Simulation summary

Formula; Symmetry; System; Method; Remark; Result
rhombohedral perovskite lanthanum aluminate; -; tungsten atom occupying an aluminum lattice site, on 1 of 8 sublattice sites; DFT (r2SCAN); -; "unit-cell parameter a 5.434 Å; lattice constant c 13.19 Å; avg. dopant–NN distance (6 neighbors) 2.053 Å; relative change in volume per atom 3.060 %"
tetragonal Au1 Ba1 In3; I4mm, No. 107; -; DFT (r2SCAN); -; electronic density of states near the Fermi level (within about 0.2 eV) 0.384 states/eV per atom
cubic Ag16 Ca6 N1; Im-3m, No. 229; neutral interstitial silver, 46-atom host supercell, chemical potentials taken from the elemental phases; DFT (PBEsol); -; energy of formation 2.0 eV
cubic Al1 Cu4 Zr1; F-43m, No. 216; tin atom occupying an aluminum lattice site, on 1 of 4 sublattice sites; SCAN+rVV10; doubtful: it includes the strain energy of another functional's geometry; substitutional energy 0.8 eV
orthorhombic ordered SrSn0.75Si0.125Ge0.125; Fmm2, No. 42; -; DFT (r2SCAN); -; "density 4.720 g/cm³; mean nearest-neighbour (NN) spacing 3.129 Å; unit-cell parameter a 8.882 Å; lattice parameter b 10.06 Å; lattice constant c 23.85 Å; average distance d_avg from Si to the 2 nearest atoms 2.767 Å"
monoclinic O8 Ti3 V1; P2/m, No. 10; sulfur atom occupying an oxygen lattice site (site 4 of 4), on 1 of 32 sublattice sites; DFT (PBEsol); -; "electronic density of states near the Fermi level (within about 0.4 eV) 0.212 states/eV per atom; degree of spin polarisation around E_F 76.99 %; net magnetic moment of the simulation cell (spin only) 4 Bohr magnetons; highest spin magnetic moment among all atomic sites 0.921 Bohr magnetons"
Cs2Pb2STe2; C2/m; neutral Pb vacancy, 28-atom cell; PBE0; -; "computed widest band gap in the vicinity of the Fermi level 1.174 eV; computed energy of the lowest unoccupied state relative to the highest occupied state 0.468 eV"
tetragonal Ba1 Ga1 Zn3; I4mm, No. 107; (100) facet, t_film = 6.7 Å; HSE12s; doubtful; electronic density of states near the Fermi level (within about 0.2 eV) 0.569 states/eV per atom